Crystal, Case, Theory, Remark, Result
corundum (Al2O3), "pair made of a zinc dopant on an aluminum site and a zinc dopant on an aluminum site, spin-1/2 center with charge -1 and roughly C1 symmetry", DD-PBE0 on HSE06 geometries, "HSE06, which gave the structure, may spread the hole too far", net spin on all the Al atoms -0.01 electrons; net spin on all the O atoms 0.92 electrons; net spin on all the Zn atoms 0.10 electrons
w-AlN, "ruthenium dopant on an aluminum site, +2 charge state, S = 1/2, symmetry close to Cs", DD-PBE0 on HSE06 geometries, -, net spin on all the Al atoms 0.06 electrons; net spin on all the N atoms 0.26 electrons; net spin on all the Ru atoms 0.68 electrons